DFT results

Within PBE0-D3(BJ), the gas-phase reaction SnCl4(py) → SnCl4 + pyridine (py: pyridine) is found to have a Sn-N distance to the leaving ligand in the reactant of 2.362 Å, a total Wiberg-Mayer bond order to the leaving ligand of 0.34, a relaxed force constant of the bond that breaks of 63 N/m, a Bader charge on the leaving ligand in the reactant of 0.14 e and an electronic dissociation energy to unrelaxed fragments of 128 kJ/mol.